At the r²SCAN level, BaCuSeF (P4/nmm) shows a density of 6.08 g/cm³, an energy above competing phases of -26 meV/atom and a cohesive energy of 4.58 eV/atom.